Computed values

Task: estimate the DFT (r2SCAN) result for Na5NpO6 (C2/m).
Answer: ΔE to next CB 0.85 eV, hole effective mass m_h* 4.8 m_0, m*_DOS,h 8.8 m_0, effective density of states in the valence band at 300 K 6.6e+20 cm^-3 and ΔE(VB1–VB2) 0.06 eV

Q: What does DFT (r2SCAN) give for LaAl(PO4)2 (P-3, no. 147)?
A: The ΔE to next CB is 0.02 eV, the hole effective mass m_h* is 3.1 m_0, the m*_DOS,h is 6.5 m_0, the effective density of states in the valence band at 300 K is 4.2e+20 cm^-3 and the ΔE(VB1–VB2) is 0.00 eV.

Task: estimate the DFT (r2SCAN) result for čejkaite (Na4UO2(CO3)3) (Cc, no. 9).
Answer: ΔE to next CB 0.00 eV, hole effective mass m_h* 49 m_0, m*_DOS,h 27 m_0, effective density of states in the valence band at 300 K 3.6e+21 cm^-3 and ΔE(VB1–VB2) 0.00 eV

Q: What does DFT (r2SCAN) give for Li6CaCeO6 (P-31c, no. 163)?
A: The ΔE to next CB is 0.00 eV, the hole effective mass m_h* is 7.1 m_0, the m*_DOS,h is 14 m_0, the effective density of states in the valence band at 300 K is 1.3e+21 cm^-3 and the ΔE(VB1–VB2) is 0.00 eV.

Task: estimate the DFT (r2SCAN) result for NaCeClF4 (C2/m, no. 12).
Answer: ΔE to next CB 0.03 eV, hole effective mass m_h* 2.3 m_0, m*_DOS,h 10 m_0, effective density of states in the valence band at 300 K 8.1e+20 cm^-3 and ΔE(VB1–VB2) 0.46 eV

Task: estimate the DFT (r2SCAN) result for Na3Li2NpO6 (C2/m, no. 12).
Answer: ΔE to next CB 0.86 eV, hole effective mass m_h* 3.9 m_0, m*_DOS,h 8.3 m_0, effective density of states in the valence band at 300 K 6e+20 cm^-3 and ΔE(VB1–VB2) 0.06 eV

Task: estimate the r2SCAN+rVV10 result for Ce(HPO3)2 (P-3m1, no. 164).
Answer: ΔE to next CB 0.11 eV, hole effective mass m_h* 2.4 m_0, m*_DOS,h 2.5 m_0, effective density of states in the valence band at 300 K 1e+20 cm^-3 and ΔE(VB1–VB2) 0.47 eV

Task: estimate the DFT (r2SCAN) result for Na3PaF8 (Pm-3m, no. 221).
Answer: ΔE to next CB 0.00 eV, hole effective mass m_h* 3.8 m_0, m*_DOS,h 7.3 m_0, effective density of states in the valence band at 300 K 4.9e+20 cm^-3 and ΔE(VB1–VB2) 0.00 eV

Task: estimate the DFT (r2SCAN) result for LiLaF4 (I4_1/a, no. 88).
Answer: ΔE to next CB 0.00 eV, hole effective mass m_h* 9.5 m_0, m*_DOS,h 23 m_0, effective density of states in the valence band at 300 K 2.8e+21 cm^-3 and ΔE(VB1–VB2) 0.00 eV

Task: estimate the DFT (r2SCAN) result for KTl2CeOF5 (I4mm).
Answer: ΔE to next CB 0.09 eV, hole effective mass m_h* 6.3 m_0, m*_DOS,h 9.4 m_0, effective density of states in the valence band at 300 K 7.2e+20 cm^-3 and ΔE(VB1–VB2) 0.29 eV

Q: What does DFT (r2SCAN) give for ScNpO4(OH)2 (P-1, no. 2)?
A: The ΔE to next CB is 0.55 eV, the hole effective mass m_h* is 2.4 m_0, the m*_DOS,h is 3.9 m_0, the effective density of states in the valence band at 300 K is 1.9e+20 cm^-3 and the ΔE(VB1–VB2) is 0.62 eV.

Task: estimate the DFT (r2SCAN) result for LaP5O14 (Pmna).
Answer: ΔE to next CB 0.00 eV, hole effective mass m_h* 25 m_0, m*_DOS,h 10 m_0, effective density of states in the valence band at 300 K 8.5e+20 cm^-3 and ΔE(VB1–VB2) 0.00 eV